Computed values

Q: What does r²SCAN+D4 give for trigonal Al₂BiTe₂ (P3̄m1, no. 164) (temperature: 300)?
A: The lattice thermal conductivity in r2SCAN with dispersion forces at 300 K in the best direction is 6.2 W/(m K), the lattice thermal conductivity in its worst direction at 300 K by the Boltzmann equation in r2SCAN is 0.25 W/(m K), the ratio of the lattice thermal conductivity in r2SCAN with dispersion forces at 300 K in the best direction to that in the worst is 24.8, the mean lattice thermal conductivity with one isotope of each element at 300 K by the Boltzmann equation in r2SCAN is 4.46 W/(m K), the mean width of the phonons, as a share of their frequency, at 300 K by the Boltzmann equation in r2SCAN is 1.1 % and the free path beyond which half of the heat is carried at 300 K by the Boltzmann equation in r2SCAN is 27.2 nm.

Task: estimate the r²SCAN+rVV10 result for tetragonal samarium oxide bromide (SmOBr) (P4/nmm, no. 129) (temperature: 300).
Answer: lattice thermal conductivity in r2SCAN with dispersion forces at 300 K in the best direction 9.1 W/(m K), mean lattice thermal conductivity with one isotope of each element at 300 K by the Boltzmann equation in r2SCAN 6.63 W/(m K), share of the heat-carrying phonons' scattering that is by four-phonon collisions at 300 K by the Boltzmann equation in r2SCAN 9 % and free path beyond which half of the heat is carried at 300 K by the Boltzmann equation in r2SCAN 20.1 nm

Q: What does r²SCAN+D4 give for trigonal AlSiSe₃ (P3̄1m, no. 162) (temperature: 300)?
A: The lattice thermal conductivity in r2SCAN with dispersion forces at 300 K in the best direction is 10.9 W/(m K), the ratio of the lattice thermal conductivity in r2SCAN with dispersion forces at 300 K in the best direction to that in the worst is 8.1, the mean lattice thermal conductivity with one isotope of each element at 300 K by the Boltzmann equation in r2SCAN is 7.91 W/(m K), the mean width of the phonons, as a share of their frequency, in r2SCAN with dispersion forces at 300 K is 1.9 %, the share of the heat-carrying phonons' scattering that is by four-phonon collisions at 300 K by the Boltzmann equation in r2SCAN is 4 % and the free path beyond which half of the heat is carried at 300 K by the Boltzmann equation in r2SCAN is 55.2 nm.

Q: What does r²SCAN+D4 give for trigonal La₂GeI₂ (P3̄m1, no. 164)?
A: The lattice thermal conductivity in r2SCAN with dispersion forces at 300 K in the best direction is 4.8 W/(m K) and the share of the heat-carrying phonons' scattering that is by four-phonon collisions at 300 K by the Boltzmann equation in r2SCAN is 10 %.